| Compound | System | Theory | Result |
|---|---|---|---|
| wurtzite Al0.67Sc0.33N with Zn on 8.33% of the cation sites and O on 8.33% of the anion sites | stress-free, one quasi-random Al28Sc16Zn4N44O4 cell, uniform polarization reversal through the layered hexagonal structure | GGA-PBEsol | spontaneous polarization (half the charge switched along c) 98.3 μC/cm² |
| Zr in place of one Mo atom 3.0 Å below the Mo(100) surface | - | rev-vdW-DF2 | height of Zr above the clean surface's top atoms -3.00 Å; displacement of Zr from the lattice site 0.03 Å; distance from Zr to the nearest Mo 2.77 Å; Bader charge of Zr 1.08 e; largest displacement of a host atom 0.07 Å |